Simulation summary

NiPb3P4 [I-42m] by DFT (PBE) → c33 71.56 GPa, c44 26.64 GPa